{"formula": "a-InGaZnO4 (cooling rate 3 K/ps)", "case": "O atom (bonded to 2 In, 1 Ga and 1 Zn; 3.50 Å from the defect) at an O vacancy (charge +2; the missing O was bonded to 2 Ga and 1 Zn; nearest metals Ga at 1.9 Å, Ga at 2.0 Å, Zn at 2.7 Å, Zn at 2.8 Å and Zn at 3.2 Å)", "xc": "LAK on r2SCAN geometries", "remark": "such values missed their lab check; a learned potential made the glass; the sign means little, as η is near 1", "¹⁷O NMR quadrupolar coupling parameter C_Q [MHz]": -2.23}
{"formula": "vacant N site near the boundary between SiO2 and GaN(1-100)", "case": "GaN side of interface 2, depth 1.8 Å, 4 Ga first neighbours", "xc": "hybrid DFT (HSE06)", "remark": "one site in one model; one charge is only metastable; the defect moves or rebonds away from this site; a charge may be bound only by the small cell; this method missed its lab check; includes rebonding", "vertical transition level relative to the valence band maximum of GaN, q = +3 → +2 [eV]": 2.23, "reorganization energy in the final charge state, q = +3 → +2 [eV]": 2.95, "ΔQ between the relaxed geometries of charge states +3 and +2 [amu^½ Å]": 10.3}
{"formula": "gaseous RhMe2⁺", "case": "triplet, cation of: dimethylrhodium", "xc": "r2SCAN-D4//ωB97X-D3(BJ)", "remark": "the singlet is spin-contaminated, so the true gap may differ much; a ground state's spin is unsure", "relative electronic energy of the singlet (triplet = 0) [eV]": 0.09}
{"formula": "the reaction cyclo[C(CHCH3)CHCHCHCH]* → cyclo[C(CHCH2)CHCHCHCH]* + H* on Ir(111)", "xc": "RPBE//rev-vdW-DF2", "E_TS − E_IS, with the adsorbed reactant as initial state [eV]": 0.87, "E_TS relative to the gas-phase reactant [eV]": -0.80}